{"formula": "tetragonal K3RbCu2Au2Cl4Br8", "sg": "P-4m2", "xc": "r2SCANh", "remark": "doubtful: it includes the strain energy of another functional's geometry", "enthalpy of mixing ΔH_mix from the I4/mmm end members Rb2CuAuCl2Br4 and K2CuAuCl2Br4 [meV per atom]": -0.054}